gas-phase dissociation OsMe4⁻ → OsMe3⁻ + CH3 by ωB97M-V//ωB97X-D3(BJ) (remark: not checked against measurements) => dissociation energy at 0 K 2.51 eV
pristine β-Si3N4(0001), S atom (in C2H5S; bonded to C, and to N and Si of the surface) of reacted EtSH (split into C2H5S (on N and Si) and H (on Si)), adsorption density 0.67 nm⁻² by PBEsol ΔSCF on r2SCAN+rVV10 geometries (remark: its lab check passed, but had no case like this; the surface is metastable, as it has a lower form; other products may be lower) => core-level S 2p3/2 binding energy (from the vacuum level of the adsorbate-free surface, calibrated to one measured line) 170.51 eV